DFT results

crystal & space group & case & functional & remark & result \\
\hline
trigonal Ga$_{4}$Se$_{3}$S & P3m1 & neutral vacant Ga site (site 3 of 4), 32 atoms/cell & PBE+D3(BJ) & - & mean outward shift of the defect site's first shell of neighbours -0.603 Å; largest shift of a host atom 1.171 Å \\
sinoite (disilicon dinitride oxide) & - & (010) slab, 8.3 Å thick layer & r2SCAN meta-GGA & - & ionization potential 6.8 eV \\
Cd3Br4Cl2 & P-1 & - & LDA (VWN) & doubtful & hole mass (harmonic mean over directions) 1.163 m_e \\
hexagonal Zr$_{3}$Ti$_{2}$Si$_{3}$ & P6$_{3}$/mcm & Nb substituting for Zr, 1 out of 12 & GGA-PBE & - & substitution energy 0.6 eV \\
Al3NPAs & P3m1 & Se substituting for As (site 2 of 2), 1 in 8 & r2SCAN meta-GGA & doubtful: the moment doesn't fit the electron count, so bands are partly filled on this k-mesh & net spin moment of the cell 0.778 μB; largest spin moment on one atom 0.123 μB \\
trigonal NbSiC$_{2}$ & P3m1 & (11$\bar{2}$0) slab, 6.4 Å thick layer & SevenNet-l3i5 (machine-learned potential) & - & surface energy 1.6 J/m2 \\
hexagonal MoSeTe & P$\bar{6}$m2 & Nb substituting for Mo (next to 6 Se), 1 out of 8 & optB88-vdW & doubtful: it includes the strain energy of another functional's geometry & substitution energy -0.9 eV \\
TiCrP & P-62m & (10-10) surface, 5.5 Å film & DFT-LDA & doubtful & density of states within about 0.2 eV of the Fermi level 0.956 states/eV per atom \\
orthorhombic Ba$_{2}$CuO$_{3}$ & Immm & (001) slab, 13.0 Å thick layer & PBE+D3(BJ) & - & calculated band gap 0.0 eV \\
LaRu3B2 & P6/mmm & - & GGA-PBE & - & density of states within about 0.4 eV of the Fermi level 0.730 states/eV per atom \\
Y2Sc2AlInN6 & Cm & - & r2SCAN meta-GGA & - & density 5.561 g/cm³; mean distance to the nearest neighbour 2.228 Å; lattice constant a 16.91 Å; lattice constant b 3.253 Å; lattice constant c 5.679 Å; β of the conventional cell 109.4 ° \\
cobalt disilicide & - & slab cut parallel to the (110) plane, t ≈ 9 Å, outermost Si atoms replaced with Mo & vdW-DF-C09 & - & work function 4.8 eV \\
monoclinic Ge$_{5}$STe$_{4}$ & Cm & (010) slab, 4.1 Å thick layer & GGA-PBEsol & - & ionization potential 4.5 eV \\
monoclinic Cu$_{4}$BiP$_{3}$S$_{4}$ & Pm & - & DFT-LDA & doubtful: it includes the strain energy of another functional's geometry & formation energy -0.2 eV/atom \\
hexagonal ZrNiAl & P$\bar{6}$2m & (10$\bar{1}$0) slab, 11.8 Å thick layer & GGA-PBEsol & - & work function 3.8 eV \\
monoclinic MoW$_{2}$GeSi$_{5}$ & Cm & - & GGA-PBE & doubtful: it includes the strain energy of another functional's geometry & formation energy -0.3 eV/atom \\